Simulation summary

formula  symmetry  case  functional  remark  result
YAu  Cmcm  -  HSE06  -  formation enthalpy -0.9 eV/atom
Co4SiGe  Pmn21  -  AM05  -  net magnetization 0.2 Bohr magnetons per atom
SrCa<sub>2</sub>Cu<sub>9</sub>  R-3m  (0001) biaxial strain, ε = -1%  PBEsol  -  cell volume per atom 16 Å^3/atom
XeC2O4F2  C2/m  -  HSE06+BSE  -  lowest direct exciton binding energy 4.073 eV
TiMoNi<sub>4</sub>Ag<sub>2</sub>  P-4m2  -  r2SCAN  -  density of electronic states g(E) within roughly 0.2 eV on either side of the Fermi level 0.692 states/eV per atom; spin polarization near E<sub>F</sub> 79.05 %; largest atomic spin magnetic moment 2.011 μ_B
NaDySSe  R3m  -  TASK  -  calculated energy band gap 0.0 eV
Ag<sub>2</sub>HfWO<sub>6</sub>  R3  -  PBEsol  -  cell volume per atom 13 Å^3/atom
Co<sub>3</sub>Mo<sub>2</sub>Al  P4/mmm  -  MACE-MPA-0 (machine-learned potential)  -  elastic stiffness c44 140.9 GPa; polycrystalline Poisson's ratio ν (Hill average) 0.300; polycrystalline longitudinal sound velocity 6.774 km s⁻¹; transverse sound velocity v<sub>t</sub> of the polycrystalline aggregate 3.622 km s⁻¹; Debye temperature from elastic constants 519.6 K
BaZnCu<sub>2</sub>P<sub>2</sub>  P-3m1  -  WC  doubtful: it includes the strain energy of another functional's geometry  formation enthalpy -0.4 eV/atom
C<sub>10</sub>H<sub>8</sub>N<sub>2</sub>S<sub>2</sub>  P2<sub>1</sub>/c  under 4.5 GPa  PBEsol+D3(BJ)  -  calculated lowest direct bandgap 2.592 eV
Cu2FeAlO4  P-31m  -  rigid-ion Morse (force field)  -  cell volume per atom 10 Å^3/atom
LiSeAsS  Cm  (100) biaxial strain, ε = -0.5%  r2SCAN  -  cell volume per atom 20 Å^3/atom